A Se substitutional on Cl (Se$_{\mathrm{Cl}}$) in La$_5$Sn$_3$Cl (P6$_3$/mcm) (1 out of 4) was studied in DFT-PBEsol, where its DOS near E$_F$ (about ±0.4 eV) equals 0.837 states/eV per atom.

Within BLYP, ordered Mg$_{0.5}$Zn$_{0.5}$La$_2$ (P4/mmm) is found to have a DOS near E$_F$ (about ±0.4 eV) of 1.318 states/eV per atom.

Within DFT (LDA), a neutral Ge vacancy (site 2 of 2) in Ge2BiGaTe5 (R3m) (36-atom cell) is found to have a DOS near E$_F$ (about ±0.4 eV) of 0.407 states/eV per atom.

A Sb substitutional on As (Sb$_{\mathrm{As}}$) (8-fold site) in Ca$_6$As$_3$O$_2$ (Fmmm) (1 out of 9) was studied in DFT-r2SCAN, where its DOS near E$_F$ (about ±0.4 eV) equals 0.515 states/eV per atom.

Within DFT-PBEsol, a neutral Pd-on-Fe antisite defect (Pd$_{\mathrm{Fe}}$) (site 1 of 4) in Fe$_{15}$Pd (Pm$\bar{3}$m) (calculated in a cell of 32 atoms) is found to have a DOS near E$_F$ (about ±0.4 eV) of 0.959 states/eV per atom, a spin polarization P close to the Fermi level of 4.16 %, a net magnetic moment of the simulation cell (spin only) of 70.7 μ_B and a maximum local spin moment of 2.512 μ_B.

Within DFT-HSE06, Zr$_3$Ir$_4$ (R$\bar{3}$) is found to have a DOS near E$_F$ (about ±0.4 eV) of 0.453 states/eV per atom.

Within DFT-HSE06, La$_2$Zn$_3$Ga$_2$ (C2/m) is found to have a DOS near E$_F$ (about ±0.4 eV) of 0.463 states/eV per atom.

Within DFT-r2SCAN, a sheet of HfZrTaSe6 is found to have a DOS near E$_F$ (about ±0.4 eV) of 0.378 states/eV per atom.

Within DFT-r2SCAN, TaNi6Cu5 (P2/m) is found to have a DOS near E$_F$ (about ±0.4 eV) of 0.607 states/eV per atom.

A S substitutional on O (S$_{\mathrm{O}}$) (site 4 of 6) in Ca$_2$AgTeO$_6$ (P1) (1 out of 18) was studied in r2SCAN-L, where its DOS near E$_F$ (about ±0.4 eV) equals 0.266 states/eV per atom.

Ti$_6$Al$_2$P (P$\bar{6}$2m) was studied in DFT-r2SCAN, where its DOS near E$_F$ (about ±0.4 eV) equals 0.825 states/eV per atom.

Within DFT-HSE06, a neutral missing Au atom (V$_{\mathrm{Au}}$) (12-fold site) in MgAu$_6$ (P4/mmm) (calculated in a cell of 28 atoms) is found to have a DOS near E$_F$ (about ±0.4 eV) of 0.246 states/eV per atom.